Computed values

Q: What does MACE-MPA-0 (machine-learned potential) give for MnCuP (P-62m)?
A: The elastic modulus C44 is 42.88 GPa.

Q: What does r2SCAN meta-GGA give for WMo2 (P-3m1) (+1% biaxial strain in the (0001) plane, other dimensions held) (remark: without LO-TO splitting)?
A: The highest phonon wavenumber at q = 0 (without LO–TO splitting) is 231 cm⁻¹.

Task: estimate the PBE+D3(BJ) result for Hf₂S₅Se₃W₂ (P3m1, trigonal) (on the lattice of W2Mo2S5Se3).
Answer: N(E) within ~0.4 eV of E_F 0.381 states/eV per atom

Q: What does GGA-PBEsol give for Ba₂IrO₆Ta (P4/mmm, tetragonal)?
A: The N(E) within ~0.2 eV of E_F is 0.269 states/eV per atom.

Q: What does r2SCAN meta-GGA give for N₃TaVW (Amm2, orthorhombic) (-1.2% uniaxial strain along [001])?
A: The d_max from Ta to its first coordination shell is 2.193 Å and the mean transverse strain ε_trans is 0.258 %.

Task: estimate the SevenNet-0 (machine-learned potential) result for WMoN2 (P3m1).
Answer: wavenumber of the lowest-lying optical phonon at the Brillouin zone centre (negative if imaginary) -80.58 cm⁻¹

Q: What does HSE06@PBE give for Ba3SnTa2O9 (P-3m1)?
A: The computed VBM–CBM gap is 2.6 eV.

Task: estimate the GGA-PBEsol result for AlB₄Co₄In (Cmmm, orthorhombic).
Answer: V/N 9 Å3/atom

Task: estimate the DFT-LDA result for AgTi₂ (I4/mmm, tetragonal) (+3% uniaxial strain along [110]) (remark: doubtful).
Answer: d_max from Ti to its first coordination shell 2.889 Å

Task: estimate the WC result for GeO₈SiSn₂ (Cmmm, orthorhombic) (remark: doubtful: it includes the strain energy of another functional's geometry).
Answer: ΔE_f -1.9 eV atom⁻¹

Task: estimate the GGA-PBE result for ZrRuC (P-62m) (+1.2% biaxial strain in the (11-20) plane).
Answer: V/N 13 Å3/atom

Q: What does LDA (VWN) give for HfTiGe2 (Pmma) (+3% biaxial strain in the (001) plane)?
A: The N(E) within ~0.2 eV of E_F is 0.484 states/eV per atom.

Q: What does PET-OMat-S (machine-learned potential) give for AlO₆RuSb₂ (C2/m, monoclinic)?
A: The V/N is 12 Å3/atom.

Q: What does GGA-PBEsol give for an isolated sheet of MoS₄W (+1% uniaxial strain in its plane, at right angles to a shortest lattice vector)?
A: The a-axis length is 3.137 Å, the b lattice parameter is 5.500 Å, the avg. NN distance r_NN is 2.396 Å, the distance between the outermost atomic planes is 3.118 Å, the min. W–1NN distance is 2.397 Å and the d_max from W to its first coordination shell is 2.399 Å.

Q: What does GGA-PBE give for N₂NbTa (P-6m2, hexagonal)?
A: The wavenumber of the lowest-lying optical phonon at the Brillouin zone centre (negative if imaginary) is 141.2 cm⁻¹.

Q: What does GGA-PBEsol give for GaLaO₃ (P6₃/mmc, hexagonal)?
A: The computed smallest direct gap is 2.478 eV.
When GaLaO3 (orthorhombic perovskite, Pnma) is measured, the band gap is 4.4 eV.

Q: What does GLLB-SC give for Mo2SeTe3 (P-6m2) (+0.5% biaxial strain in the (0001) plane)?
A: The computed VBM–CBM gap is 0.6 eV.

Q: What does PET-OMat-S (machine-learned potential) give for AlIn₃N₄ (R3m, rhombohedral)?
A: The V/N is 15 Å3/atom.

Task: estimate the r2SCAN meta-GGA result for HHf₂NaO₅ (Cm, monoclinic).
Answer: hole eff. mass (directional harmonic avg.) 1.575 m₀

Task: estimate the PET-OMAD-S (machine-learned potential) result for GaN₅Sc₄ (R-3m, rhombohedral).
Answer: V/N 11 Å3/atom

Q: What does PBE0@PBE give for Mo₂S₆W (P3m1, trigonal)?
A: The computed VBM–CBM gap is 2.1 eV.

Q: What does GGA-PBEsol give for N₄Sn₃ (I-43d, cubic)?
A: The shear modulus (VRH average) is 39.50 GPa, the Hill-averaged Young's modulus is 101.0 GPa, the elastic modulus C11 is 97.01 GPa, the elastic modulus C12 is 65.70 GPa and the elastic modulus C44 is 72.03 GPa.
In experiments on N4Sn3 (γ, spinel, Fd-3m), the shear modulus is 64 GPa (nanoindentation).

Task: estimate the PBE+U result for InO₉Sc₂V₃ (P6₃cm, hexagonal).
Answer: V/N 12 Å3/atom

Task: estimate the PBE+U result for As₂Cr₂O₇Tl₂ (P1, triclinic).
Answer: a-axis length 5.348 Å, b lattice parameter 5.597 Å and cell length c 9.925 Å

Task: estimate the HSE06 hybrid DFT result for AlB₃N₄ (Amm2, orthorhombic).
Answer: computed smallest direct gap 4.229 eV

Task: estimate the r2SCAN meta-GGA result for AlGaO₆Sc₂ (R3, rhombohedral) (remark: doubtful).
Answer: conduction-band effective mass 0.79 m₀

Task: estimate the GGA-PBE result for GePt₄Si₃ (R3m, rhombohedral) (remark: doubtful: it includes the strain energy of another functional's geometry).
Answer: ΔE_f -0.4 eV atom⁻¹

Task: estimate the WC result for Cr₃O (P-31c, trigonal) (+2.4% uniaxial strain along [0001]).
Answer: N(E) within ~0.4 eV of E_F 1.150 states/eV per atom

Task: estimate the PBE+D3(BJ) result for γ-GaSe (R3m) (-3% biaxial strain in the (0001) plane).
Answer: wavenumber of the lowest-lying optical phonon at the Brillouin zone centre (negative if imaginary) 56.86 cm⁻¹, average ε_∞ 7.882 and polarization-averaged long-wavelength refractive index 2.807
As measured, unstrained GaSe (phase not stated) has an electronic permittivity of 7.443 (high frequency) and a refractive index of 2.75 (single crystal, at 1547 nm).

Task: estimate the GGA-PBE result for La2Ni3Zn3Si3 (P-62m).
Answer: largest on-site spin moment 0.000 μ_B

Task: estimate the PBE+U result for VAlO3 (R3c) (spins alternating (0001) planes).
Answer: largest on-site spin moment 1.863 μ_B and relative energy vs. FM start 22.73 meV per V atom

Q: What does SevenNet-l3i5 (machine-learned potential) give for InN₂Sc (P4/mmm, tetragonal) (at 3 GPa)?
A: The V/N is 12 Å3/atom.